Relaxed structures from a DFT study of interstitial O near the interface of nitrided SiO2 on Si(110)

They can include metastable forms and reference structures, such as a clean host or a free molecule. Learned potentials proposed many of the starting structures, and made any amorphous part.

A periodic cell (H4N8O69Si155, charge -2), relaxed in r2SCAN:
236
Lattice="10.8886 0 0 0 11.5491 0 -0.726 -0.4287 31.4864" pbc="T T T"
Si 1.338 7.767 0.513
Si 2.552 5.635 0.668
Si 7.746 1.751 0.864
Si 7.958 5.492 0.917
Si 6.665 7.474 0.914
Si 2.809 9.533 0.871
Si 6.526 11.323 0.893
Si 2.338 1.878 1.046
Si 7.952 9.435 1.006
Si 1.234 11.336 0.969
Si 1.084 3.861 1.077
Si 6.504 3.675 1.165
Si 10.781 7.609 2.586
Si 9.313 1.768 2.694
Si 3.829 5.703 2.729
Si 9.348 5.706 2.801
Si 5.298 7.532 2.842
Si 3.785 1.763 2.926
Si 10.603 3.741 2.919
Si 3.956 9.47 2.889
Si 9.347 9.485 2.888
Si 5.221 11.417 2.857
Si 10.723 11.406 2.874
Si 5.101 3.729 2.98
Si 1.127 7.582 4.641
Si 7.976 1.8 4.673
Si 2.484 5.666 4.677
Si 7.976 5.675 4.739
Si 2.51 9.481 4.746
Si 6.619 11.432 4.748
Si 1.143 3.72 4.782
Si 6.608 3.736 4.777
Si 6.61 7.572 4.781
Si 7.973 9.492 4.795
Si 1.147 11.411 4.816
Si 2.488 1.786 4.856
Si 9.314 1.805 6.638
Si 3.863 5.652 6.619
Si 10.678 7.581 6.618
Si 3.89 1.803 6.735
Si 5.25 3.736 6.697
Si 10.681 3.729 6.696
Si 9.321 5.653 6.675
Si 5.23 7.575 6.68
Si 3.872 9.5 6.673
Si 9.311 9.498 6.721
Si 5.249 11.422 6.682
Si 10.668 11.421 6.717
Si 1.153 -0.118 8.629
Si 7.957 1.803 8.58
Si 1.158 3.727 8.607
Si 6.6 3.734 8.616
Si 2.515 5.655 8.56
Si 7.965 5.659 8.611
Si 1.149 7.579 8.562
Si 6.59 7.574 8.607
Si 2.513 9.506 8.597
Si 7.953 9.499 8.642
Si 6.593 11.425 8.625
Si 2.524 1.803 8.655
Si 9.323 1.803 10.512
Si -0.2 3.728 10.523
Si 5.235 3.734 10.529
Si 3.866 5.657 10.495
Si 9.325 5.658 10.542
Si -0.199 7.585 10.516
Si 5.228 7.583 10.522
Si 3.866 9.506 10.527
Si -0.203 -0.119 10.552
Si 5.235 -0.123 10.564
Si 3.878 1.804 10.584
Si 9.32 9.506 10.564
Si 7.955 1.796 12.434
Si 1.155 3.723 12.444
Si 6.602 3.724 12.436
Si 2.514 5.661 12.423
Si 6.594 7.592 12.438
Si 1.154 -0.115 12.481
Si 6.594 -0.118 12.502
Si 2.527 1.796 12.523
Si 7.953 5.666 12.469
Si 1.149 7.588 12.458
Si 2.521 9.515 12.461
Si 7.964 9.51 12.498
Si -0.273 3.718 14.307
Si 5.225 3.708 14.335
Si 3.916 5.658 14.313
Si -0.211 -0.115 14.399
Si 9.282 1.779 14.374
Si 9.304 5.664 14.407
Si -0.212 7.594 14.398
Si 5.254 7.609 14.361
Si 3.908 9.545 14.369
Si 9.325 9.522 14.432
Si 5.292 -0.114 14.486
Si 3.871 1.78 14.482
Si 1.103 3.731 16.169
Si 6.573 3.694 16.232
Si 2.484 5.624 16.152
Si 1.274 7.617 16.227
Si 6.69 7.643 16.229
Si 7.951 1.797 16.328
Si 7.909 5.646 16.323
Si 2.549 9.575 16.27
Si 1.067 -0.132 16.376
Si 2.411 1.81 16.371
Si 8.081 9.53 16.439
Si 6.608 -0.159 16.495
Si 3.917 5.644 17.964
Si 5.23 7.56 18.009
Si 5.197 3.707 18.116
Si -0.174 3.797 18.104
Si 9.431 5.734 18.103
Si 9.317 1.89 18.243
Si 0.014 7.53 18.168
Si 3.711 1.77 18.335
Si 3.804 9.384 18.258
Si 5.074 -0.096 18.376
Si -0.26 -0.049 18.39
Si 9.482 9.393 18.416
O 0.952 4.005 19.297
O 6.315 4.052 19.298
H 8.433 1.964 19.438
O 3.188 5.864 19.415
O 5.996 7.429 19.444
O 2.737 8.918 19.424
O 0.74 0.261 19.644
O 9.058 5.973 19.704
O 8.605 8.984 19.728
N 0.649 7.131 19.773
O 5.643 0.396 19.874
N 3.17 1.365 19.995
Si 1.842 8.121 20.558
Si 1.643 1.049 20.743
Si 10.265 6.397 20.761
Si 4.673 1.269 20.905
Si 1.04 3.957 20.934
Si 5.999 4.076 20.912
Si 3.44 5.726 21.023
Si 5.949 7.144 21.041
O 4.98 2.849 21.089
O 0.892 2.39 21.28
N 5.174 5.579 21.304
Si 8.522 8.545 21.325
O 2.515 4.457 21.429
O 1.118 9.303 21.379
O 7.447 7.333 21.525
N -0.226 4.933 21.586
O 7.341 3.71 21.705
N 2.827 7.202 21.681
O 9.836 7.642 21.704
O 5.158 8.323 21.81
O 1.903 0.151 22.036
O 7.967 1.004 22.146
O 8.209 9.889 22.071
O 4.772 0.656 22.371
Si 1.689 10.208 22.614
Si 7.781 2.472 22.738
Si 3.844 8.178 22.742
O 3.176 9.613 22.937
Si 10.001 4.528 23.158
O 9.168 3.146 23.316
Si 8.34 11.066 23.255
O 9.882 0.105 23.397
O 9.021 5.717 23.649
Si 5.672 0.839 23.739
O 6.465 2.296 23.761
O 6.765 -0.31 23.907
O 0.84 10.057 23.922
O 0.491 4.499 24.032
O 4.269 7.594 24.197
O 6.77 6.848 24.533
O 8.804 10.034 24.582
Si -0.534 10.599 24.704
O 4.5 0.731 24.906
Si 8.193 6.18 24.97
Si 5.34 6.989 25.259
Si 0.911 5.196 25.422
O 0.798 6.818 25.429
O -0.092 0.333 25.714
O 4.786 5.539 25.673
H 7.883 5.012 25.808
O 9.074 7.252 25.769
O 2.373 4.611 25.852
O -0.153 9.354 25.998
Si -0.345 7.795 26.172
Si 4.163 -0.045 26.273
O 4.933 10.103 26.29
O -0.246 4.701 26.449
Si 3.817 4.685 26.604
O 5.514 7.723 26.711
O 2.627 11.129 26.7
O 4.662 3.309 26.845
Si -0.482 0.737 27.184
Si 5.585 9.17 27.412
O 8.886 0.211 27.464
O 4.771 0.803 27.518
O -0.427 2.326 27.511
O 7.095 9.656 27.694
Si -0.202 3.88 27.813
O -0.218 7.388 27.772
Si 4.871 2.292 28.085
O 3.558 5.312 28.091
Si 1.871 10.727 28.085
O 0.561 0.083 28.273
O 1.558 9.167 28.427
Si 8.17 10.643 28.355
O 1.226 4.172 28.515
O 9.561 4.481 28.828
O 4.761 9.209 28.852
O 6.226 2.292 28.992
Si 0.735 7.865 28.953
O 9.314 9.703 29.017
O 3.658 2.685 29.072
Si 2.307 5.208 29.119
O 1.802 6.714 29.334
O 2.92 11.07 29.323
O 7.412 -0.062 29.534
O 8.627 2.327 29.854
Si 7.26 1.487 29.972
Si 3.954 10.018 30.009
Si 9.12 3.816 30.22
H 2.678 0.958 30.485
N -0.093 8.024 30.497
Si 9.664 9.317 30.529
Si 3.431 3.077 30.614
N 2.651 4.621 30.71
O 8.043 4.764 30.985
O 3.108 9.072 31.045
O 4.938 10.885 30.969
N 2.618 1.705 31.177
O -0.504 3.581 31.18
H 5.049 7.083 31.205
O 4.868 3.319 31.299
O 8.289 8.881 31.25
O -0.602 10.642 31.257

A periodic cell (H4N8O69Si155, charge -2), relaxed in r2SCAN:
236
Lattice="10.8886 0 0 0 11.5491 0 -0.726 -0.4287 31.4864" pbc="T T T"
Si 1.365 7.773 0.483
Si 7.861 1.688 0.748
Si 2.614 5.657 0.652
Si 7.982 5.465 0.914
Si 6.707 7.456 0.903
Si 2.826 9.54 0.876
Si 1.258 11.347 0.928
Si 6.614 11.299 0.905
Si 2.366 1.898 0.991
Si 1.125 3.891 1.036
Si 8.019 9.405 0.957
Si 6.591 3.598 1.12
Si 10.818 7.594 2.566
Si 9.34 1.756 2.651
Si 3.887 5.684 2.712
Si 9.382 5.695 2.789
Si 5.331 7.53 2.827
Si 5.257 11.408 2.838
Si 10.759 11.405 2.849
Si 3.808 1.751 2.888
Si 5.157 3.694 2.931
Si 10.639 3.73 2.884
Si 3.982 9.465 2.888
Si 9.394 9.473 2.853
Si 8.006 1.792 4.643
Si 1.16 7.566 4.622
Si 2.52 5.649 4.654
Si 7.996 5.663 4.72
Si 2.532 9.473 4.74
Si 6.643 11.427 4.734
Si 2.514 1.774 4.826
Si 1.167 3.708 4.756
Si 6.629 3.721 4.754
Si 6.637 7.567 4.767
Si 8.001 9.488 4.76
Si 1.169 11.403 4.797
Si 9.326 1.798 6.618
Si 3.879 5.643 6.606
Si 10.693 7.57 6.596
Si 3.903 1.795 6.714
Si 5.265 3.727 6.676
Si 10.695 3.721 6.672
Si 9.332 5.644 6.661
Si 5.246 7.568 6.665
Si 3.886 9.493 6.669
Si 9.325 9.49 6.698
Si 5.264 11.415 6.668
Si 10.681 11.414 6.697
Si 2.518 5.65 8.546
Si 2.526 1.797 8.632
Si 7.961 1.797 8.562
Si 1.159 3.721 8.592
Si 6.601 3.727 8.603
Si 7.968 5.652 8.596
Si 1.15 7.573 8.551
Si 6.592 7.569 8.599
Si 2.515 9.5 8.59
Si 7.958 9.492 8.622
Si 1.154 11.425 8.615
Si 6.597 11.418 8.616
Si -0.212 -0.123 10.536
Si 9.312 1.799 10.502
Si -0.209 3.724 10.509
Si 5.226 3.731 10.515
Si 3.856 5.654 10.489
Si 9.316 5.654 10.535
Si -0.207 7.581 10.506
Si 5.219 7.579 10.514
Si 3.855 9.502 10.528
Si 5.227 -0.127 10.556
Si 3.867 1.8 10.569
Si 9.31 9.502 10.554
Si 7.932 1.795 12.422
Si 1.132 3.723 12.439
Si 6.58 3.725 12.431
Si 2.493 5.66 12.417
Si 6.572 7.591 12.438
Si 1.131 -0.118 12.472
Si 6.572 -0.121 12.501
Si 2.506 1.794 12.504
Si 7.932 5.666 12.46
Si 1.128 7.587 12.457
Si 2.501 9.512 12.463
Si 7.944 9.507 12.49
Si -0.307 3.723 14.303
Si 5.194 3.712 14.33
Si 3.882 5.661 14.316
Si -0.248 -0.115 14.384
Si 9.248 1.782 14.367
Si 9.268 5.67 14.407
Si -0.242 7.594 14.399
Si 5.224 7.609 14.364
Si 3.871 9.541 14.387
Si 9.289 9.519 14.435
Si 5.259 -0.119 14.488
Si 3.844 1.78 14.462
Si 1.066 3.74 16.166
Si 6.533 3.704 16.235
Si 2.45 5.632 16.162
Si 1.222 7.615 16.247
Si 2.371 1.816 16.337
Si 7.901 1.799 16.316
Si 7.866 5.654 16.326
Si 6.625 7.645 16.258
Si 2.501 9.574 16.293
Si 1.027 -0.13 16.358
Si 8.03 9.524 16.444
Si 6.562 -0.16 16.508
Si 3.86 5.665 17.993
Si 5.151 7.594 18.042
Si 5.16 3.74 18.121
Si -0.21 3.786 18.102
Si 9.377 5.714 18.114
Si 9.274 1.885 18.217
Si -0.043 7.512 18.192
Si 3.669 1.799 18.288
Si 3.705 9.404 18.316
Si -0.315 -0.061 18.354
Si 5.016 -0.08 18.39
Si 9.429 9.38 18.416
O 0.9 3.978 19.316
O 6.263 4.082 19.328
H 8.393 1.967 19.416
O 3.123 5.869 19.447
O 5.91 7.486 19.488
O 2.634 8.952 19.497
O 0.667 0.244 19.626
O 8.991 5.933 19.724
N 0.573 7.12 19.811
O 8.567 9.001 19.767
O 5.568 0.44 19.902
N 3.088 1.42 19.939
Si 1.736 8.132 20.623
Si 1.595 1.022 20.703
Si 10.206 6.336 20.776
Si 4.552 1.329 20.873
Si 0.994 3.916 20.95
Si 5.923 4.113 20.931
O 4.893 2.894 21.103
Si 3.355 5.735 21.057
Si 5.814 7.216 21.083
O 0.837 2.345 21.296
N 5.1 5.616 21.342
Si 8.48 8.491 21.325
O 2.456 4.441 21.45
O 0.967 9.263 21.478
N -0.28 4.879 21.61
O 7.312 7.402 21.585
O 7.257 3.667 21.733
N 2.723 7.194 21.734
O 9.736 7.549 21.743
O 4.985 8.399 21.822
O 1.916 0.075 21.939
O 8.077 0.978 22.152
O 8.293 9.828 22.161
O 4.575 0.719 22.347
Si 1.479 10.248 22.697
Si 7.733 2.461 22.754
Si 3.704 8.191 22.821
Si 8.027 11.133 23.073
Si 9.987 4.457 23.191
O 2.893 9.534 23.16
O 9.133 3.067 23.318
O 6.491 11.064 23.636
Si 5.483 0.774 23.698
O 6.433 2.138 23.726
O 8.982 5.607 23.704
O 0.407 10.54 23.785
O 0.49 4.334 24.03
O 4.292 7.597 24.204
O 9.051 11.195 24.25
O 6.819 6.879 24.616
O 4.431 0.669 24.921
Si 8.238 6.186 25.04
Si 10.256 10.553 25.245
O 0.969 6.665 25.322
Si 5.342 6.978 25.286
Si 0.985 5.046 25.399
O 4.773 5.504 25.588
O 9.244 7.262 25.672
O 0.24 9.138 25.669
O 0.06 0.355 25.929
O 2.422 4.428 25.858
H 7.926 5.09 25.965
Si -0.128 7.658 26.089
Si 4.196 -0.085 26.338
O 5.013 10.095 26.335
O -0.237 4.74 26.422
O 9.084 10.139 26.425
Si 3.876 4.639 26.59
O 5.444 7.682 26.741
O 4.798 3.321 26.841
O 2.671 11.114 26.763
Si -0.331 0.905 27.385
O 4.824 0.821 27.509
Si 5.638 9.123 27.47
O -0.093 2.479 27.572
O 0.008 7.337 27.694
O 9.038 0.596 27.776
O 7.135 9.502 27.768
Si -0.144 4.035 27.855
Si 8.451 10.54 27.908
O 3.626 5.343 28.04
Si 4.988 2.297 28.09
Si 1.953 10.803 28.189
O 0.721 0.23 28.45
O 1.549 9.264 28.442
O 1.228 4.475 28.554
O 9.525 4.518 28.807
O 4.753 9.145 28.874
O 9.483 9.691 28.917
O 6.357 2.258 28.951
O 3.756 2.729 29.043
Si 0.822 7.914 28.954
Si 2.428 5.357 29.137
O 7.503 -0.204 29.332
O 2.012 6.888 29.369
O 3.041 11.089 29.384
Si 7.438 1.315 29.788
O 8.721 2.31 29.885
Si 4.032 9.987 30.05
Si 9.132 3.821 30.208
Si 9.685 9.333 30.442
H 2.78 0.993 30.477
N -0.062 8.013 30.462
Si 3.503 3.12 30.584
N 2.756 4.684 30.696
O 8.053 4.762 30.975
O 5.023 10.845 30.992
N 2.656 1.762 31.136
O -0.453 3.679 31.144
O 3.152 9.07 31.079
H 5.084 7.062 31.198
O 8.323 8.868 31.179
O -0.582 10.627 31.238
O 4.943 3.319 31.269

A periodic cell (H4N8O69Si155, charge -1, net moment 1 μB), relaxed in r2SCAN:
236
Lattice="10.8886 0 0 0 11.5491 0 -0.726 -0.4287 31.4864" pbc="T T T"
Si 1.362 7.743 0.531
Si 2.584 5.619 0.677
Si 7.768 1.74 0.889
Si 7.973 5.483 0.916
Si 6.681 7.465 0.915
Si 2.825 9.518 0.886
Si 6.559 11.306 0.916
Si 2.352 1.865 1.038
Si 7.98 9.416 1.013
Si 1.25 11.321 0.965
Si 1.105 3.854 1.07
Si 6.524 3.665 1.171
Si 10.799 7.596 2.591
Si 9.338 1.76 2.705
Si 3.849 5.695 2.736
Si 9.362 5.697 2.799
Si 5.315 7.525 2.844
Si 3.795 1.755 2.922
Si 10.623 3.736 2.914
Si 3.972 9.462 2.899
Si 9.37 9.474 2.891
Si 5.233 11.41 2.862
Si 10.742 11.396 2.871
Si 5.114 3.719 2.98
Si 1.142 7.576 4.645
Si 7.989 1.796 4.675
Si 2.498 5.661 4.678
Si 7.987 5.669 4.735
Si 2.521 9.476 4.75
Si 6.633 11.428 4.75
Si 1.157 3.716 4.779
Si 6.62 3.731 4.775
Si 6.624 7.567 4.781
Si 7.985 9.488 4.792
Si 1.161 11.407 4.814
Si 2.499 1.781 4.852
Si 9.324 1.805 6.638
Si 3.874 5.652 6.618
Si 10.684 7.58 6.615
Si 3.9 1.803 6.73
Si 5.259 3.735 6.693
Si 10.688 3.729 6.691
Si 9.33 5.652 6.672
Si 5.239 7.574 6.677
Si 3.882 9.499 6.674
Si 9.32 9.498 6.719
Si 5.257 11.422 6.681
Si 10.675 11.42 6.712
Si 1.158 -0.115 8.623
Si 2.528 1.807 8.645
Si 7.961 1.807 8.575
Si 1.163 3.73 8.601
Si 6.605 3.738 8.611
Si 2.519 5.659 8.555
Si 7.969 5.662 8.604
Si 1.154 7.583 8.557
Si 6.596 7.578 8.604
Si 2.516 9.509 8.593
Si 7.957 9.502 8.636
Si 6.599 11.428 8.623
Si -0.203 -0.111 10.542
Si 9.324 1.81 10.505
Si -0.2 3.736 10.514
Si 5.234 3.743 10.52
Si 3.867 5.665 10.489
Si 9.327 5.665 10.535
Si -0.2 7.593 10.507
Si 5.228 7.591 10.515
Si 3.867 9.513 10.522
Si 5.235 -0.115 10.558
Si 3.879 1.812 10.574
Si 9.321 9.514 10.557
Si 7.949 1.809 12.422
Si 1.153 3.735 12.434
Si 6.599 3.738 12.426
Si 2.508 5.674 12.414
Si 1.146 7.601 12.448
Si 6.591 7.605 12.431
Si 1.151 -0.104 12.469
Si 6.59 -0.106 12.496
Si 2.522 1.808 12.507
Si 7.948 5.679 12.457
Si 2.517 9.526 12.452
Si 7.959 9.523 12.488
Si -0.28 3.735 14.294
Si 5.215 3.727 14.319
Si 3.908 5.677 14.304
Si -0.221 -0.098 14.382
Si 9.275 1.797 14.36
Si 9.298 5.681 14.395
Si -0.223 7.611 14.384
Si 5.248 7.624 14.354
Si 9.316 9.539 14.422
Si 3.9 9.558 14.361
Si 5.282 -0.1 14.479
Si 3.866 1.797 14.461
Si 2.475 5.652 16.144
Si 6.561 3.715 16.216
Si 1.093 3.76 16.156
Si 1.256 7.638 16.217
Si 6.679 7.656 16.225
Si 2.4 1.837 16.34
Si 7.934 1.816 16.306
Si 7.898 5.66 16.308
Si 2.534 9.595 16.259
Si 1.062 -0.108 16.352
Si 8.063 9.548 16.426
Si 6.593 -0.139 16.492
Si 3.899 5.683 17.961
Si 5.218 7.596 18.004
Si 5.183 3.75 18.096
Si -0.183 3.814 18.09
Si 9.403 5.742 18.097
Si -0.016 7.537 18.148
Si 9.306 1.909 18.209
Si 3.785 9.411 18.243
Si -0.272 -0.029 18.35
Si 3.698 1.809 18.295
Si 5.056 -0.063 18.375
Si 9.469 9.415 18.388
O 0.941 4.002 19.292
O 6.291 4.103 19.296
H 8.424 1.985 19.407
O 3.166 5.891 19.418
O 2.732 8.916 19.418
O 5.966 7.503 19.46
O 0.704 0.282 19.631
O 9.022 5.988 19.706
O 8.594 9.044 19.73
N 0.623 7.13 19.757
O 5.602 0.434 19.896
N 3.131 1.433 19.963
Si 1.82 8.119 20.528
Si 1.622 1.071 20.708
Si 10.247 6.397 20.743
Si 4.611 1.338 20.874
Si 1.033 3.962 20.923
Si 5.958 4.15 20.895
Si 3.407 5.752 21.023
O 4.97 2.9 21.099
Si 5.886 7.233 21.052
O 0.867 2.397 21.291
N 5.145 5.645 21.312
Si 8.526 8.563 21.297
O 1.078 9.307 21.327
O 2.505 4.465 21.426
N -0.234 4.94 21.579
O 7.377 7.453 21.566
O 7.298 3.791 21.718
N 2.774 7.213 21.694
O 9.802 7.635 21.698
O 5.06 8.402 21.814
O 1.881 0.145 21.991
O 7.99 1.101 22.001
O 8.332 9.93 22.093
O 4.644 0.731 22.356
Si 1.588 10.216 22.572
Si 7.745 2.557 22.704
Si 3.768 8.187 22.776
Si 8.104 -0.271 22.957
Si 10.016 4.52 23.146
O 3.005 9.572 23.066
O 9.159 3.132 23.276
Si 5.558 0.843 23.702
O 6.465 2.237 23.714
O 9.03 5.688 23.664
O 0.514 10.201 23.709
O 6.634 11.185 23.684
O 9.338 0.054 23.905
O 0.506 4.415 24.011
O 4.289 7.594 24.195
O 6.806 6.852 24.575
O 4.485 0.71 24.922
Si 10.31 10.5 24.9
Si 8.226 6.165 24.998
O 8.823 9.796 25.044
Si 5.351 6.979 25.267
Si 0.966 5.077 25.409
O 0.897 6.703 25.413
O 4.786 5.524 25.649
O -0.014 0.227 25.812
O 2.42 4.476 25.832
H 7.913 5.006 25.845
O 9.171 7.214 25.764
O 0.062 9.22 25.935
Si -0.221 7.673 26.174
Si 4.176 -0.064 26.311
O 4.965 10.097 26.294
O -0.216 4.634 26.428
Si 3.855 4.642 26.599
O 5.515 7.711 26.718
O 2.646 11.11 26.738
O 4.746 3.298 26.855
Si -0.442 0.715 27.261
Si 5.6 9.155 27.43
O 8.923 0.189 27.5
O 4.806 0.796 27.525
O -0.376 2.303 27.526
O 7.107 9.647 27.709
Si -0.18 3.865 27.827
O -0.118 7.316 27.772
Si 4.92 2.282 28.107
O 3.571 5.292 28.065
Si 1.905 10.716 28.14
O 0.599 0.074 28.349
O 1.571 9.16 28.447
Si 8.192 10.617 28.386
O 1.24 4.195 28.521
O 9.56 4.457 28.812
O 4.774 9.188 28.86
O 6.269 2.26 29.012
Si 0.788 7.838 28.983
O 9.339 9.655 29.009
O 3.69 2.68 29.067
Si 2.347 5.201 29.131
O 1.883 6.719 29.361
O 2.968 11.056 29.351
O 7.45 -0.087 29.567
O 8.667 2.303 29.871
Si 7.299 1.465 30.009
Si 3.99 9.993 30.04
Si 9.137 3.806 30.223
H 2.716 0.938 30.492
N -0.07 7.985 30.5
Si 9.688 9.281 30.532
Si 3.46 3.059 30.618
N 2.688 4.605 30.714
O 8.051 4.747 30.978
O 4.984 10.859 30.98
O 3.131 9.052 31.061
N 2.637 1.693 31.171
O -0.47 3.603 31.165
H 5.07 7.08 31.202
O 8.307 8.858 31.246
O -0.575 10.611 31.244
O 4.902 3.289 31.292

A periodic cell (H4N8O69Si155, charge -1, net moment 1 μB), relaxed in r2SCAN:
236
Lattice="10.8886 0 0 0 11.5491 0 -0.726 -0.4287 31.4864" pbc="T T T"
Si 1.275 7.789 0.518
Si 2.535 5.678 0.666
Si 7.752 1.729 0.78
Si 7.952 5.493 0.924
Si 6.678 7.485 0.907
Si 2.731 9.544 0.938
Si 6.554 11.293 0.924
Si 1.205 11.375 0.95
Si 2.341 1.905 1.036
Si 7.987 9.433 1.004
Si 6.516 3.66 1.13
Si 1.081 3.884 1.053
Si 10.764 7.6 2.592
Si 9.289 1.774 2.656
Si 3.833 5.71 2.715
Si 9.336 5.704 2.808
Si 5.297 7.543 2.828
Si 3.783 1.77 2.916
Si 10.595 3.742 2.896
Si 3.944 9.475 2.91
Si 9.36 9.485 2.888
Si 5.214 11.421 2.858
Si 10.708 11.424 2.859
Si 5.107 3.727 2.95
Si 7.968 1.806 4.649
Si 1.133 7.578 4.633
Si 2.489 5.663 4.665
Si 7.964 5.675 4.738
Si 6.615 11.436 4.744
Si 2.486 1.789 4.844
Si 1.139 3.72 4.76
Si 6.598 3.738 4.761
Si 6.606 7.577 4.771
Si 2.501 9.485 4.757
Si 7.968 9.496 4.783
Si 1.142 11.419 4.797
Si 9.311 1.808 6.615
Si 3.863 5.651 6.608
Si 10.676 7.58 6.605
Si 3.889 1.804 6.722
Si 5.247 3.736 6.685
Si 10.678 3.73 6.678
Si 9.319 5.654 6.666
Si 5.226 7.577 6.67
Si 3.87 9.503 6.676
Si 9.311 9.499 6.707
Si 5.247 11.424 6.677
Si 10.664 11.424 6.699
Si 2.514 5.655 8.548
Si 1.15 7.579 8.549
Si 1.152 -0.118 8.611
Si 2.522 1.803 8.638
Si 7.958 1.803 8.561
Si 1.158 3.726 8.589
Si 6.602 3.733 8.6
Si 7.965 5.658 8.6
Si 6.591 7.574 8.595
Si 2.51 9.506 8.595
Si 7.954 9.498 8.627
Si 6.596 11.425 8.615
Si -0.202 -0.121 10.532
Si 9.325 1.801 10.492
Si -0.199 3.727 10.506
Si 5.237 3.733 10.513
Si 3.869 5.655 10.481
Si 9.329 5.657 10.528
Si -0.197 7.583 10.503
Si 5.23 7.581 10.509
Si 3.869 9.504 10.521
Si 9.323 9.504 10.548
Si 5.238 -0.125 10.554
Si 3.881 1.803 10.563
Si 7.958 1.794 12.414
Si 1.159 3.721 12.427
Si 6.607 3.723 12.419
Si 2.517 5.658 12.409
Si 1.156 7.585 12.443
Si 6.598 7.589 12.425
Si 1.159 -0.119 12.457
Si 6.601 -0.122 12.489
Si 2.531 1.794 12.498
Si 7.957 5.664 12.453
Si 2.526 9.512 12.455
Si 7.968 9.505 12.482
Si -0.268 3.716 14.292
Si 5.232 3.708 14.317
Si 3.921 5.655 14.299
Si 5.258 7.604 14.349
Si -0.208 -0.12 14.37
Si 3.885 1.776 14.447
Si 9.289 1.776 14.351
Si 9.311 5.664 14.39
Si -0.203 7.588 14.384
Si 3.913 9.539 14.366
Si 9.332 9.514 14.413
Si 5.299 -0.122 14.475
Si 1.117 3.726 16.149
Si 2.501 5.616 16.148
Si 6.589 3.698 16.211
Si 1.285 7.606 16.217
Si 6.679 7.637 16.23
Si 1.081 -0.138 16.337
Si 2.425 1.805 16.325
Si 7.954 1.794 16.301
Si 7.918 5.65 16.308
Si 2.556 9.566 16.273
Si 8.08 9.516 16.418
Si 6.62 -0.165 16.486
Si 3.925 5.639 17.967
Si 5.218 7.565 18.013
Si 5.228 3.715 18.097
Si -0.157 3.783 18.081
Si 9.443 5.717 18.082
Si 9.328 1.88 18.202
Si 0.03 7.51 18.157
Si -0.259 -0.066 18.323
Si 3.75 1.782 18.26
Si 3.79 9.39 18.275
Si 5.092 -0.1 18.367
Si 9.492 9.371 18.373
O 0.951 3.993 19.3
O 6.329 4.01 19.321
H 8.456 1.952 19.409
O 3.201 5.838 19.431
O 5.977 7.43 19.461
O 2.735 8.95 19.481
O 0.73 0.233 19.603
O 9.075 5.942 19.698
O 8.626 8.981 19.723
N 0.663 7.118 19.781
O 5.632 0.397 19.897
N 3.169 1.413 19.919
Si 1.66 1.051 20.638
Si 1.846 8.105 20.579
Si 10.292 6.343 20.741
Si 4.623 1.278 20.875
Si 1.044 3.923 20.928
Si 5.996 4.04 20.92
Si 3.443 5.696 21.034
Si 5.936 7.12 21.045
O 4.96 2.838 21.135
O 0.885 2.348 21.261
N 5.186 5.548 21.325
Si 8.553 8.447 21.265
O 2.509 4.432 21.444
O 7.445 7.296 21.518
O 1.109 9.254 21.469
N -0.228 4.886 21.594
O 7.335 3.592 21.718
N 2.839 7.18 21.697
O 9.848 7.573 21.707
O 5.173 8.299 21.849
O 1.997 0.133 21.903
O 8.315 9.778 22.108
O 8.236 0.936 22.23
O 4.686 0.65 22.353
Si 1.762 10.248 22.573
Si 7.818 2.429 22.776
Si 3.849 8.145 22.768
O 3.177 9.588 22.992
Si 8.117 11.055 23.058
Si 10.006 4.509 23.168
O 9.194 3.093 23.344
Si 5.577 0.709 23.718
O 6.516 2.083 23.738
O 8.976 5.654 23.654
O 6.623 11.022 23.684
O 0.865 10.46 23.856
O 0.482 4.471 24.049
O 4.255 7.595 24.229
O 9.244 10.963 24.178
O 6.752 6.847 24.548
O 4.532 0.55 24.943
Si 8.159 6.148 24.979
Si -0.281 10.648 24.965
O 0.804 6.839 25.346
Si 5.314 6.957 25.29
Si 0.912 5.206 25.419
O 4.764 5.481 25.592
O 9.058 7.263 25.711
H 7.862 5.004 25.847
O -0.221 9.286 25.835
O 0.034 0.38 25.885
O 2.354 4.623 25.863
Si -0.351 7.715 26.151
Si 4.256 -0.147 26.387
O -0.284 4.836 26.449
O 5.105 10.062 26.511
O 7.911 10.516 26.541
Si 3.813 4.692 26.604
O 2.707 11.01 26.737
O 4.639 3.311 26.821
O 5.445 7.623 26.756
Si -0.349 0.891 27.381
O 4.75 0.844 27.545
O -0.241 2.489 27.468
Si 5.579 8.989 27.629
O -0.172 7.419 27.735
O 9.09 0.446 27.806
Si -0.184 4.035 27.836
Si 4.859 2.334 28.097
O 3.596 5.373 28.068
O 7.021 9.256 28.236
Si 8.13 10.6 28.172
Si 1.969 10.785 28.177
O 0.799 0.304 28.373
O 1.449 9.277 28.419
O 1.23 4.383 28.505
O 9.538 4.546 28.834
O 4.549 8.976 28.922
O 9.359 9.756 28.938
O 6.223 2.373 28.968
Si 0.729 7.934 28.97
O 3.636 2.752 29.058
Si 2.362 5.337 29.13
O 7.291 -0.049 29.332
O 1.881 6.855 29.308
O 3.02 11.049 29.397
O 8.617 2.358 29.817
Si 7.272 1.464 29.858
Si 3.941 9.904 30.096
Si 9.108 3.833 30.217
H 2.739 0.999 30.505
N -0.125 8.052 30.479
Si 9.641 9.381 30.458
Si 3.426 3.141 30.607
N 2.662 4.699 30.703
O 8.054 4.785 30.999
O 4.985 10.731 31.003
O -0.491 3.581 31.142
O 3.019 9.039 31.114
N 2.626 1.761 31.173
H 5.068 7.102 31.194
O 8.287 8.954 31.221
O -0.591 10.686 31.207
O 4.87 3.376 31.274
